Computed values

crystal & system & functional & remark & base-10 logarithm of the forward reaction rate constant in s⁻¹ at 200 °C & base-10 logarithm of the forward reaction rate constant in s⁻¹ at 300 °C & base-10 logarithm of the forward reaction rate constant in s⁻¹ at 400 °C \\
\hline
reaction AlH3(N(CH3)3)* → AlH2(N(CH3)3)* + H* on Ru(0001) precovered with 13.8 Al per nm² & surface cell area 1.02 nm² & harmonic transition-state theory on RPBE//rev-vdW-DF2 & an adsorbed state may be short-lived; the surface itself rearranges; no saddle, as the path falls straight to the products; may be too fast, as any rise to the separated fragments isn't counted; further bonds break past the saddle & 12.1 & 12.3 & 12.4 \\
the reaction MoF5* → MoF4* + F* on Mo(110) precovered with 23.2 B per nm² & 1.12 nm² cell & harmonic transition-state theory on RPBE//rev-vdW-DF2 & a ligand has nearly left the adsorbed molecule; the saddle has no imaginary mode on a rigid slab & 12.8 & 12.8 & 12.8 \\